| compound | space group | system | functional | remark | result |
|---|---|---|---|---|---|
| reaction Si3H8* → SiH3SiH2SiH2* + H* on Si-terminated MnP-type RhSi(011) (axes b < a < c) precovered with 4.4 PF3 per nm² | - | in-plane cell area 1.58 nm² | rev-vdW-DF2 | not checked against measurements; it may split as it lands | energy of reaction with all species adsorbed separately -0.45 eV |
| amorphous Ga-Zn-O with Ga:Zn = 5:1 | - | O atom (bonded to 4 Ga; 3.04 Å from the defect) at an O vacancy holding one H (charge -1; as H on metal; the missing O was bonded to 2 Ga and 1 Zn; nearest metals Ga at 1.4 Å, Ga at 1.8 Å, Zn at 2.8 Å, Ga at 3.2 Å and Ga at 3.3 Å) | HSE06 on r2SCAN geometries | such values missed their lab check; a learned potential made the glass; metals trap two of the electrons | ¹⁷O C_Q 2.43 MHz |
| clean Ge(001)-2×1 at an in-plane strain of −3.0% | - | neutral Se atom on Ge's site, A = 1.20 nm² per surface cell | r2SCAN+rVV10 | this method missed its lab check; may include the trapping of the dopant's carrier | segregation energy from the ninth to the top atomic layer, negative if favourable -3.23 eV; segregation energy from layer 9 to layer 2, negative if favorable -1.73 eV; layer-9-to-layer-3 segregation energy, inter-row position, negative values favour segregation -0.67 eV; ΔE(9→3) under a dimer row, negative when favorable -1.37 eV; segregation energy from the ninth to the fourth atomic layer (between the dimer rows), negative if favourable -0.61 eV; sixth-layer segregation energy, referenced to the ninth layer, negative if favourable -0.20 eV |
| SiOₓ (amorphous, x = 1.75, cell formula Si<sub>40</sub>O<sub>70</sub>) | - | reaction Si-Si + HBr → Si-Br + H-Si of one molecule with one Si-Si bond, for a typical Si–Si bond of 2.32 Å, with 3 O and 1 Si neighbors on the attacked atom and 2 O and 2 Si on the leaving atom, whose other bonds make angles of 106°, 106° and 117° with this bond | PBE0-D3(BJ) on r2SCAN+rVV10 geometries | the same calculation in r2SCAN+rVV10 missed its lab check on reaction energies; the glass is a bond-switching model; other bonds change too | product-state energy with the free molecule plus empty glass as the zero of energy (negative = more stable) 2.16 eV |
| amorphous In-Zn-O with In:Zn = 1:2 | - | nearest metal to an H on metal at an O vacancy holding two H (charge +2) | HSE06 ΔSCF on r2SCAN geometries | not checked against measurements; a learned potential made the glass; without the cell's charged background, about 0.2 eV higher per unit of positive charge | Zn 2p XPS binding-energy shift from the element's average in the defect-free film (mean over 6 Zn-occupied sites) 0.48 eV; minimum Zn 2p core-level binding-energy shift over 6 Zn sites (relative to the Zn mean in the defect-free film) 0.37 eV; shift in Zn 2p core-electron binding energy (ΔCEBE) from the Zn average of the film without defects, maximum of 6 zinc sites 0.70 eV |
| hydrogenated amorphous silicon carbide (SiC:H) with 42% H (modelled as Si40C44H60) | - | reaction Si-H + CH3OH → Si-OCH3 + H2 of one molecule with one Si-H bond, at one 1.49 Å bond picked for a low transition state, with the attacked Si bonded to 1 H and 3 C, and the leaving H to 1 Si, at the transition state | r2SCAN+rVV10 | the glass is a bond-switching model | Bader atomic charge Q of the attacked silicon centre 2.81 e; partial charge (Bader) on the leaving H -0.57 e; atoms-in-molecules (AIM) net charge of the molecule's oxygen -1.32 e; partial charge (Bader) on the transferred H 0.54 e |
| BN | F-43m | C on B's site next to Si on B's site, charge +1, spin 1/2, about Cs symmetry, nucleus: Si with 4 N at 1.63 to 1.69 Å, part of the defect, 2.84 Å from the atom with the most spin | HSE06 | this charge is never the stable one; the isotropic part lacks core polarization | isotropic HFCC of ²⁹Si 6.68 MHz; A<sub>dip</sub>(²⁹Si) (A∥ = A<sub>iso</sub> + 2A_dip) 0.57 MHz |
| Ga DB (N_3 back-bonds) with added H near the Al<sub>2</sub>SiO<sub>5</sub>/GaN(0001) interface | - | at a depth of 0.8 Å in GaN, measured from interface 1 between its Ga face (0001) and Al<sub>2</sub>SiO<sub>5</sub> | r2SCAN | one site in one model; a lower structure may be missing; not checked against measurements | passivation reaction energy relative to H<sub>2</sub> molecules, with the Fermi level at GaN midgap (negative if exothermic) 0.23 eV |
| B in the Σ17 (410)[001] symmetrical tilt grain boundary of fcc Cu | - | areal solute density 1.26 atoms/nm² | PBEsol | the same calculation in r2SCAN missed its lab check | segregation energy at the most stable site, relative to the most stable site in bulk Cu (negative = bound) -1.64 eV |
| iridium interstitial in amorphous MgAl<sub>2</sub>O<sub>4</sub> | - | charge state q = -1, electron chemical potential at midgap, average over the cells' most stable sites | PBEsol on r2SCAN geometries | not checked against measurements; a learned potential made the glass | solution energy relative to bulk Ir 4.91 eV; solution energy relative to a free Ir atom -3.47 eV |
| a-In–Ga–Zn–O with cation ratio In:Ga:Zn = 1:3:6 | - | In atom (bonded to 6 O; 2.98 Å from the defect) at interstitial H (charge -1; as a hydroxyl; nearest metals Ga at 2.5 Å, Zn at 2.5 Å, In at 3.0 Å, In at 3.0 Å and Ga at 3.0 Å) | HSE06 on r2SCAN geometries | such values missed their lab check, which had only other elements; a learned potential made the glass; it may ionize in a larger cell; metals trap two of the electrons, and in HSE06 such forms are almost never as stable as charge +1 | C_Q (e²qQ/h) of ¹¹⁵In 162 MHz |
| MoSi<sub>2</sub> (C11b) (211) twin boundary with W on Si sites | - | areal solute density 1/0.85 nm⁻² | PBEsol | not checked against measurements | E<sub>seg</sub> at the most stable segregation site, relative to a substitutional site in bulk MoSi<sub>2</sub> (negative if bound) -2.83 eV |
| amorphous In-Ga-Zn oxide (In:Ga:Zn = 1:1:2) | - | O atom (bonded to 2 In and 2 Zn; 3.96 Å from the defect) at interstitial H (charge -1; as H on metal; nearest metals Zn at 1.8 Å, Zn at 1.8 Å, Zn at 2.5 Å, Zn at 2.7 Å and In at 3.0 Å) | r2SCAN | not checked against measurements; a learned potential made the glass; usually not the lowest form at this charge; without the cell's charged background, about 0.2 eV higher per unit of positive charge; with the core hole its sign may differ | initial-state contribution to the O 1s binding energy shift from the average over O atoms in the defect-free film -0.11 eV; initial-state contribution to the O 1s binding energy shift, referenced to the same atom with no defect present -0.10 eV |
| nonpolar orthorhombic Pbcn polymorph of HfO<sub>2</sub> at cation fractions of 6.25% Ca and 12.5% Ta | - | stress-free, Hf<sub>26</sub>Ta<sub>4</sub>Ca<sub>2</sub>O<sub>64</sub> SQS supercell, one configuration | r2SCAN+rVV10 | - | Q<sub>Bader</sub>(Ta), mean 3.05 e; Q<sub>Bader</sub>(Hf), mean 2.73 e; Q<sub>Bader</sub>(Ca), mean 1.60 e; Q<sub>Bader</sub>(O), mean -1.35 e |
| mercury substituted into the Σ9 (221)[1-10] symmetric tilt grain boundary of fcc aluminum | - | one mercury atom for every 0.48 nm² of grain boundary, elongated normal to it at 0 K with transverse dimensions constrained, 80-site bicrystal of least width 5.6 Å, boundaries separated by 14 Å, strain based on the clean bicrystal's length, positive values tensile | RPBE | - | σ<sub>nn</sub>(ε = 14.25%) 6.2 GPa; σ<sub>nn</sub>(ε = 15%) 5.2 GPa |
| thermal ALD of iridium on Ir(211) with Ir(CH<sub>2</sub>CHCH<sub>2</sub>)(CO)<sub>3</sub> as the precursor, followed by O<sub>2</sub> and then H<sub>2</sub> | - | doses: 10 Pa for 2 s then 100 Pa for 10 s then 100 Pa for 10 s, with 5 s purges | a mean-field microkinetic model on optB88-vdW//rev-vdW-DF2 (worse than guessing on published processes) | this model missed its lab check; every site acts as a step edge in the model; the precursor already loosens a ligand as it lands; the model has no sink for the precursor's carbon, so any that stays limits growth; unlimited, CVD-like growth from an endless supply of gas, with solid C favoured; the outcome rests on a by-product's vapour pressure, which is very unsure | net Ir GPC at 400 °C 280 atoms/nm² |
| gaseous SnCl3(O2CH) | - | name: trichloro(formato)tin | binary-encounter-Bethe (BEB) theory on G0W0 levels//ωB97X-D3(BJ) | this method missed its lab check | maximum total ionisation cross section by electron impact 17.7 Å² |
| (101)-oriented alpha-cristobalite SiO<sub>2</sub> with a silanol number of 4.9 OH/nm2 (all single silanols) | - | reaction O-GeCl3* + H2O → O-GeCl2(OH)* + HCl (co-reactant's ligand exchange; following O-H* + GeCl4 → O-GeCl3* + HCl; the grafted Ge is bonded to one O of the surface), in-plane supercell area of 1.63 nm² | HSE06-D3(BJ)//r2SCAN+rVV10 | not checked against measurements | adsorption energy prior to reaction (negative values indicate binding) -0.73 eV; overall reaction energy ΔE (isolated reactants → isolated products) 0.11 eV; reaction energy from isolated reactants to adsorbed products (before desorption) -0.37 eV; desorption energy of the gas-phase product 0.48 eV |
| AlN with dual cation substitution by Be (8.33%) and Ge (8.33%) in the layered-hexagonal (h-BN-type) phase, layers held planar | - | stress-free, Al<sub>40</sub>Be<sub>4</sub>Ge<sub>4</sub>N<sub>48</sub> SQS supercell, one configuration | PBEsol | not checked against measurements | ΔE vs. wurtzite (B4) 224.4 meV per formula unit |
| zinc sulfide | F-43m, No. 216 | S_Zn substitutional defect at a 30° Shockley partial with Zn core, Burgers vector 1/6⟨112⟩, line along ⟨110⟩, glide plane (111), core structure: glide set, unreconstructed, one defect per 15.2 Å of line | HSE06 on r2SCAN geometries | the same calculation in r2SCAN missed its lab check in Si; includes the potential of a charged line, which depends on the cell | E<sub>b</sub> to the dislocation (E<sub>b</sub> > 0 attractive), E<sub>F</sub> at midgap, q<sub>core</sub> = -2, q<sub>bulk</sub> = 0 2.56 eV; binding energy to the dislocation in charge state -1 (positive = attractive) 2.42 eV; binding energy to the dislocation in charge state -2 (positive = attractive) 3.41 eV |
| Mo(110) with half a monolayer of O adsorbed at three-fold hollows in a (2×1) pattern | - | Si atom (bonded to 3 H and N) of intact adsorbed SiH3(NMe2), 0.89 nm⁻² coverage | r2SCAN+rVV10 | at best metastable, as a reacted form is lower | smallest bonded Si–H distance 1.47 Å; maximum Si–H bond length 1.62 Å; interatomic distance between bonded Si and N atoms 1.69 Å; vertical offset Δz from the highest non-H atom of the pre-adsorption surface 2.0 Å |
| sinoite (disilicon dinitride oxide) | - | Al<sub>Si</sub>-N<sub>O</sub> pair, charge-state-specific ground-state geometry | HSE06 | the pair may not be bound; the supercell may bias an open shell's anisotropy; not checked against measurements | change in defect formation energy at -1.5% volumetric strain under hydrostatic deformation, charge state -1, Fermi level at the VBM 149 meV; change in defect formation energy at +1.5% volumetric strain under hydrostatic deformation, charge state -1, Fermi level at the VBM -149 meV; formation energy at -2% (001) biaxial strain relative to the unstrained crystal, charge state -1, Fermi level at the valence band maximum 376 meV; formation energy at +2% (001) biaxial strain relative to the unstrained crystal, charge state -1, Fermi level at the valence band maximum -387 meV; ΔE^f (q = -1, E<sub>F</sub> = E<sub>v</sub>, σ ∥ [100], ε = -1%) 87 meV; ΔE^f (q = -1, E<sub>F</sub> = E<sub>v</sub>, σ ∥ [100], ε = +1%) -95 meV |
| silver cluster containing 4 atoms, supported on rhodium(111) | - | lowest total energy among the structures sampled, no cluster-surface reaction | RPBE | the same calculation in r2SCAN+rVV10 missed its lab check | energy gain per atom on clustering of isolated adatoms (positive if clustering is favorable) 0.11 eV; energy required to detach a single atom from the cluster onto the bare surface as an isolated adatom 0.15 eV; E<sub>form</sub> per atom (vs. bulk metal) -0.06 eV; average energy per atom needed to remove all atoms of the cluster from the surface to vacuum as free atoms 2.07 eV; energy required to break up into separate 2- and 2-atom clusters on the surface 0.24 eV |
| hydroxylated bixbyite In<sub>2</sub>O<sub>3</sub>(111) with 3.4×10¹⁴ cm⁻² bridging OH groups | - | reaction (O)2InMe* + H2O → (O)2In(OH)* + CH4 (co-reactant's ligand exchange; following O-H* + InMe3 → O-InMe2* + CH4 and then O-H* + O-InMe2* → (O)2InMe* + CH4; the grafted In is bonded to three O of the surface), A = 1.78 nm² per surface cell | transition-state theory on rev-vdW-DF2//r2SCAN+rVV10 | r2SCAN+rVV10 missed its lab check on barriers; the barrier may be largely the molecule's release from another site | log10 k<sub>ads</sub>→TS (k in s⁻¹) at 300 °C -0.7; log10 k<sub>ads</sub>→TS (k in s⁻¹) at 400 °C 1.5 |
| hydroxylated α-Al2O3(0001), with 15.3 bridging OH per nm² | - | reaction O-H* + O-Ga(OH)2* → (O)2Ga(OH)* + H2O (condensation; following O-H* + GaMe3 → O-GaMe2* + CH4 and then O-GaMe2* + H2O → O-GaMe(OH)* + CH4 and then O-GaMe(OH)* + H2O → O-Ga(OH)2* + CH4; the grafted Ga is bonded to one O and one OH of the surface), 1.37 nm² cell | rev-vdW-DF2//r2SCAN+rVV10 | not checked against measurements | reaction energy to the separated products 1.12 eV; reaction energy at the most stable site found, to the separated products 0.36 eV; ΔE<sub>r</sub> to the adsorbed state, before desorption 0.32 eV; desorption energy of the gas-phase product 0.80 eV |
| aqueous cleavage of the In-O bond of In(OH)2(H2O)-OZn(OH)(H2O)2 (a cluster model of an oxide of In, Ga, Zn or Sn, such as IGZO or ITO) by oxalic acid | - | 3 extra explicit H2O, [etchant] = 1 M, incoming ligand coordinates to the metal first | ωB97M-V/SMD//B3LYP-D4 | this method missed its lab check; the metal has fewer neighbors than in many solids, so may react far more easily than its film; the metal may hold too few waters; ωB97M-V's barriers on metals are below measured ones; forms with a further bridge, which can be much lower, were left out | activation free energy at 25 °C (largest rise from the reactants or any earlier minimum) 51.4 kJ mol⁻¹; log10 of the reaction rate per bond in 1/s from the Eyring equation at 25 °C with 1 M etchant 3.8 |
| BCl3 adsorbed on bare Ni(100) | - | coverage 1.04 per nm², reacted: split into BCl (on Ni) and 2 × Cl (on Ni), 2 B-Cl bonds opened | rev-vdW-DF2 | the same calculation in r2SCAN+rVV10 missed its lab check; other products may be lower | reactive adsorption energy relative to the gas-phase molecule (negative = exothermic) -3.73 eV |
| a shorted capacitor of monoclinic (P21/c) HfO2 (001) between RuAl(110) electrodes | - | 8 cation planes thick, clamped to the polar phase's lattice, twofold axis a along the polar phase's long axis, CsCl-type RuAl strained to fit the film, abrupt single-domain model | r2SCAN+rVV10 | not checked against measurements | P<sub>⊥</sub> (E = 0, mid-film structure, vs. cubic fluorite) 0.5 μC/cm2; displacement field D in the middle of the film 0.6 μC/cm2; strain normal to the interface at the film's mid-thickness, taking bulk with the same in-plane lattice as zero 0.2 % |
| aluminum nitride | - | Be<sub>Al</sub>-V<sub>N</sub> pair, charge +1, spin 1/2, about Cs symmetry, nucleus: Al with 4 N at 1.88 to 1.91 Å, 3.11 Å from the atom with the most spin | HSE06 | the isotropic part lacks core polarization | isotropic hyperfine parameter a for ²⁷Al 6.63 MHz; ²⁷Al anisotropic hyperfine constant b (A∥ = a + 2b) 0.36 MHz |
| C_Ga defect near the interface of Si<sub>3</sub>N<sub>4</sub> with the polar faces of GaN | - | at a depth of 5.7 Å in GaN, measured from interface 1 between its Ga face (0001) and Si<sub>3</sub>N<sub>4</sub> | HISS | one site in one model; the same calculation in HSE06 missed its lab check | defect transition level (+1/0) above E<sub>V</sub> of GaN 3.43 eV |
| dissociation of adsorbed AlClF into adsorbed AlF and Cl on the Al/Ru-terminated RuAl(110) surface | - | - | harmonic transition-state theory on r2SCAN+rVV10//rev-vdW-DF2 | the same calculation in rev-vdW-DF2 missed its lab check on barriers; the slab's lower magnetic state isn't used | log10 k<sub>fwd</sub> (s⁻¹) at 200 °C 11.1; log10 k<sub>fwd</sub> (s⁻¹) at 300 °C 11.3; log10 k<sub>fwd</sub> (s⁻¹) at 400 °C 11.5; base-10 logarithm of the per-site reverse rate constant in s⁻¹ at 300 °C and unit coverages 10.1 |
| divanadium nitride | P-31m, No. 162 | vacancy-mediated calcium diffusion, on the V sublattice, in a pair with one V vacancy | PBEsol on r2SCAN geometries | not checked against measurements; activation energies built on it missed their lab check | 3D migration barrier 3.59 eV; highest saddle-point energy for solute jumps, relative to the most stable solute–vacancy pair 3.43 eV |